{"compound": "Sr4Al2InPbBi8", "space_group": "Pmm2", "method": "MACE-MPA-0 (machine-learned potential)", "atomic volume [Å^3/atom]": 31}
{"compound": "PdPt₂Te₃Se₃", "space_group": "P31m", "method": "r²SCAN+D3(BJ)", "atomic volume [Å^3/atom]": 22}